We ran r²SCAN on an O atom (bonded to 3 In and 1 Ga; 3.92 Å from the defect) at interstitial H (charge -1; as a hydroxyl; nearest metals Ga at 2.4 Å, In at 2.6 Å, In at 2.7 Å, In at 2.7 Å and In at 3.2 Å) in amorphous In-Ga-Zn oxide (In:Ga:Zn = 10:1:1) (remark: such values missed their lab check; a learned potential made the glass; metals trap two of the electrons, and in HSE06 such forms are almost never as stable as charge +1; includes a lasting rearrangement of the glass) and found that its quadrupole coupling C_Q of ¹⁷O is -2.74 MHz and its field-gradient asymmetry η is 0.25. When a C dopant on an O site adjacent to a Sr dopant on a Hf site in ordered Hf0.5Zr0.5O2 in Pc (polar orthorhombic phase, Hf and Zr in alternate (001) planes, charge +1, spin 1/2, on the O site with 2 Hf and 2 Zr at a mean 2.19 Å, about C1 symmetry, nucleus: O with 1 C at 1.39 Å, 2 Hf at 2.18 to 2.34 Å and 1 Zr at 2.31 Å, 1.39 Å from the atom with the most spin) is calculated with PBEsol on HSE06 geometries (remark: this charge is never the stable one), the isotropic ¹⁷O hyperfine coupling a is -5.27 MHz, the axial ¹⁷O hyperfine coupling b (A∥ = a + 2b) is -14.1 MHz, the quadrupole coupling eQVzz/h of ¹⁷O is -6.18 MHz and the net spin on the atom (in its Voronoi cell) is 0.089 electrons. We ran binary-encounter-Bethe (BEB) theory on G0W0 levels//ωB97X-D3(BJ) on gaseous WCl5(NMe3) (name: pentachloro(trimethylamine)tungsten) (remark: not checked against measurements) and found that its total electron-impact ionization cross section at 70 eV is 34.2 Å², its total electron-impact ionization cross section at 100 eV is 32.9 Å², its total electron-impact ionization cross section at 200 eV is 25.5 Å², its total electron-impact ionization cross section at 500 eV is 14.7 Å² and its total electron-impact ionization cross section at 1000 eV is 8.84 Å². We ran HISS on substitutional Al on an In site with added F near the amorphous HfO2/amorphous In2O3 interface (z = 6.7 Å into amorphous In2O3, with z = 0 at interface 1) (remark: one site in one model; a metastable level in HSE06; includes a wider rearrangement of the stack; the same calculation in HSE06 missed its lab check) and found that its transition level above valence band of amorphous In2O3 (0/-1) is 1.67 eV. We ran rev-vdW-DF2 on Si2Cl6* dissociation into SiCl2SiCl3* and Cl* on Si-terminated CoSi2(111) with 5.4 preadsorbed Co atoms per nm² (slab area 1.12 × 10⁻¹⁴ cm² per cell) (remark: this method missed its lab check on clean surfaces' barriers; the saddle is mainly another motion than the bond's breaking; it binds differently on the clean surface) and found that its energy of the transition state less that on the clean surface, both relative to the gas is -1.46 eV. When layered hexagonal (held flat) Al0.67Sc0.33N with Zn on 2.08% of the cation sites and Ti on 2.08% of the cation sites (stress-free, one quasi-random Al30Sc16TiZnN48 cell) is calculated with r²SCAN (remark: not checked against measurements), the lattice constant a is 3.439 Å and the lattice constant c is 4.299 Å. When ZnO in the flat-layer P6_3/mmc-type hexagonal structure (planarity imposed), 25% of cation sites occupied by Be (+2% biaxial strain relative to the wurtzite phase's (0001) plane, one Zn36Be12O48 SQS cell) is calculated with HSE06 on r2SCAN+rVV10 geometries (remark: this method missed its lab check), the theoretical band gap (counting any defect levels) is 3.52 eV. When a Ru dopant on an Al site in ordered In0.5Al0.5P in P-4m2 is calculated with HSE06 (remark: less sure for a partly filled d or f shell), the transition level above valence band (+1/0) is 0.76 eV, the transition level below conduction band (+1/0) is 1.50 eV, the transition level above valence band (0/-1) is 1.34 eV and the transition level below conduction band (0/-1) is 0.93 eV.